First-principles data

PBEsol predicts that As$_2$BaSr$_2$ in P-3m1, no. 164 (remark: without LO-TO splitting) has a top optical phonon of 156 cm-1.
HSE06 predicts that Pb2Ag2SeTeF2 in P4mm (remark: without LO-TO splitting) has a top optical phonon of 239 cm-1.
HSE06+D3 predicts that BrS in Aea2, no. 41 (remark: without LO-TO splitting) has a top optical phonon of 570 cm-1.
PBEsol predicts that ordered BaPdTe$_{0.75}$Se$_{0.25}$ in Imm2, no. 44 (under biaxial strain of +1% in the (010) plane) (remark: without LO-TO splitting) has a top optical phonon of 163 cm-1.